DFT results

DD-PBE0 on HSE06 geometries gives Ti incorporated on the Hf sublattice paired with Zr incorporated on the Hf sublattice in ferroelectric orthorhombic HfO2 (charge -1, spin 1/2, about C1 symmetry, nucleus: O with 1 Ti at 2.03 Å, 1 Hf at 2.11 Å and 1 Zr at 2.11 Å, 2.03 Å from the atom with the most spin) (remark: the electron may be partly the host's own) a Fermi contact hyperfine coupling a_iso of ¹⁷O of 3.74 MHz, an anisotropic ¹⁷O hyperfine coupling constant b (A∥ = a + 2b) of -1.60 MHz, an oxygen-17 quadrupole coupling constant (QCC) of 1.88 MHz and a net spin within the atom's Voronoi cell of 0.012 electrons.

HSE06 gives Y on Al's site next to Zn on Al's site in alpha-Al2O3 (R-3c) (charge +1, spin 1, about C1 symmetry, nucleus: O with 4 Al at 1.86 to 2.00 Å, 4.7 Å from the atom with the most spin) a Fermi contact hyperfine coupling a_iso of ¹⁷O of -5.43 MHz, an anisotropic ¹⁷O hyperfine coupling constant b (A∥ = a + 2b) of -6.08 MHz, an oxygen-17 quadrupole coupling constant (QCC) of 1.54 MHz, an EFG asymmetry (Vxx − Vyy)/Vzz of 0.83, a net spin within the atom's Voronoi cell of 0.067 electrons and an integrated s spin density inside the atomic PAW sphere of 0.002 electrons.